First-principles data

formula  space group  system  theory  density of states within about 0.4 eV of the Fermi level [states/eV per atom]
Pd2AgCu5  I4/mmm  Au substitutional on Cu (next to 2 Ag, 6 Cu and 4 Pd), 1 out of 20  DFT (PBEsol)  0.357
Ba2Pt4Ga3Sb  C222  Pd substitutional on Pt (site 1 of 3), 1 out of 12  r²SCAN+SOC  0.404
HfZrTaNbSn2  C2  -  optB86b-vdW  0.590
Nb4W3C3N4  P3m1  -  vdW-DF3-opt2  0.196
Ti3Sn  Pm-3m  -  HSE06 hybrid DFT  0.860
Ta6Mo5Co  Immm  -  HSE06 hybrid DFT  0.458
HfTi2Ni2Si3  Pm  Cu substituting for Ni (5-fold site), 1 in 8  HISS  0.411
Pt2NiCuAl6  P3m1  neutral interstitial Pt, 30-atom supercell  HSE06 hybrid DFT  0.173